Simulation summary

Formula; Case; Functional; Remark; Result
N on Si's site near the interface of pseudomorphic Si0.75Ge0.25 on Si(001); 0.3 Å into the Si from interface 1, at a site bonded to 4 Si; TASK; "one site in one model; one charge is only metastable; the same calculation in HSE06 missed its lab check"; thermodynamic charge-state transition energy (+1/0) from the valence band top of Si0.75Ge0.25 -0.14 eV
near-interface V_Si in a SiO2/Si0.75Ge0.25(110) stack (Si0.75Ge0.25 strained to Si); 6.5 Å into the Si0.75Ge0.25 from interface 2, at a site bonded to 2 Ge + 2 Si; TASK; "one site in one model; one charge is only metastable; a nearby site is lower; a lower state of another sort isn't counted; the same calculation in HSE06 missed its lab check"; thermodynamic charge-state transition energy (-1/-2) from the valence band top of Si0.75Ge0.25 0.88 eV